Simulation summary

r2SCAN+rVV10 gives C2H8Li2N10O3 (P-1) a B0 of 31 GPa.
r2SCAN meta-GGA predicts that tetragonal Cu4ScZn2 (I4/mmm, #139) has a volume per atom of 14 Å³ per atom.
r2SCAN meta-GGA gives hexagonal BaMg2Pd3 (P6/mmm, #191) an absorptive part of the interband relative permittivity at 0.5 eV of 48, an absorptive part of the interband relative permittivity at 0.75 eV of 27, an absorptive part of the interband relative permittivity at 1 eV of 16, an absorptive part of the interband relative permittivity at 1.25 eV of 20, an absorptive part of the interband relative permittivity at 1.5 eV of 22 and an absorptive part of the interband relative permittivity at 2 eV of 14.
HSE06 hybrid DFT gives tetragonal AsCs3F7 (P4/mbm, #127) a calculated direct gap Eg^dir of 1.91 eV.
r2SCAN meta-GGA gives orthorhombic Ag2AlS3 (Imm2, #44) a plasma energy ħω_p of 1.71 eV, a root-mean-square Fermi velocity of 2.26 ×10⁵ m/s, a ρ·λ of 40.3 ×10⁻¹⁶ Ω m², a minimum unscreened plasma frequency of 1.18 eV, a plasma frequency along the direction where it is highest of 2.33 eV and a ρ0λ along the best axis of 21.5 ×10⁻¹⁶ Ω m².
r2SCAN meta-GGA predicts that tetragonal Ca2FeGe3Pt4 (P-4m2, #115) has a calculated electronic band gap of 0.0 eV.
r2SCAN+rVV10 gives monoclinic AsNaSe3Zn (P21/m, #11) an electron density-of-states effective mass of 0.50 m₀, an effective density of states at the conduction band edge at 300 K of 8.9e+18 cm⁻³, a spacing of the two lowest CBs of 0.60 eV, a hole effective mass mp* of 0.80 m₀, a mdh* of 2.4 m₀ and an effective density of states for holes at T = 300 K of 9.3e+19 cm⁻³.
HSE06 hybrid DFT predicts that BiKrF7 (P21/c) has a calculated direct gap Eg^dir of 4.74 eV, a calculated Eg^SOC of 4.72 eV and a calculated smallest same-k valence-to-conduction gap with SOC of 4.72 eV.
r2SCAN+rVV10 predicts that Ba2OI2 (Ibam) has a ratio of bulk to shear moduli (K/G) of 2.61, a longitudinal sound velocity vL of 2.88 km s⁻¹, a transverse elastic wave velocity vt of 1.45 km s⁻¹, an average sound velocity of 1.62 km s⁻¹, a characteristic Debye temperature Θ of 147 K and a minimum lattice thermal conductivity of 0.30 W/(m·K).
r2SCAN+U shifted to the HSE06 gap gives monoclinic CoF8La2 (C2/m, #12) a refractive index extrapolated to infinite wavelength of 1.54, an ε_inf of 2.38, a refractive index at a wavelength of 589 nm of 1.55, a static electronic birefringence of 0.039, a birefringence at 589 nm of 0.041 and an Abbe number of 75.
r2SCAN+rVV10 predicts that monoclinic As4BaK5Zr (Cc, #9) has a Ba-site Vzz of -9.86 ×10²¹ V/m², a quadrupole asymmetry parameter for barium of 0.10, a Ba quadrupolar coupling constant CQ (absolute value) of 56.3 MHz, a highest Ba NQR frequency of 28.2 MHz, a Zr-site Vzz of -1.86 ×10²¹ V/m² and a quadrupole asymmetry parameter for zirconium of 0.74.
r2SCAN+rVV10 shifted to the HSE06 gap gives Rb2PbBr3Cl (Immm) an absorption threshold for vertical transitions at α = 1 μm⁻¹ of 2.87 eV, a calculated onset energy in excess of the band gap Eg of 0.00 eV, an absorption threshold for vertical transitions at α = 10 μm⁻¹ of 3.59 eV, a 589 nm absorption coefficient due to k-conserving transitions of 0.00 per μm and a maximum theoretical PV efficiency for a 0.5-micrometer-thick absorber (direct absorption only) of 6.1 %.